formula; space group; system; theory; remark; result
4H-SiC; P63mc; Mg on Si's site next to interstitial F, on the hexagonal site of Si, net spin 1 μB at charge -2 and 0 μB at charge -3; HISS + one-dimensional multiphonon theory with HSE06 coupling; "one charge is never the lowest (negative U); the pair isn't bound at some charges; such values missed their lab check badly, and real capture can be far faster"; direct non-radiative multiphonon capture cross-section for electrons at room temperature, defect initially in charge state -2 1.3e-20 cm²
wurtzite zinc monoxide; -; Pb dopant on a Zn site, spin state with total moment 0 μB for defect charge +2 and 1 μB for defect charge +1; HISS + one-dimensional multiphonon theory with HSE06 coupling; "from an extrapolated curve; such values missed their lab check badly, and real capture can be far faster"; direct non-radiative multiphonon capture cross-section for electrons at room temperature, defect initially in charge state +2 4.6e-14 cm²